A Si dangling bond (backed by two Si and one Ge, a model of the Pb1 centre) near the interface of SiO2 on strained Si0.5Ge0.5(001), lattice-matched in-plane to Si (1.0 Å into the Si0.5Ge0.5 from interface 1, total charge +1, reaction: Si-H + H on an anion → bare Si + H2) was studied in HISS (remark: one path at one site in one model; the products have a lower arrangement; the same calculation in HSE06 missed its lab check), where its energy of the reaction end point, taking the isolated charge-neutral dangling bond plus H2(g) plus a hole at the Si0.5Ge0.5 VBM as zero equals 0.35 eV.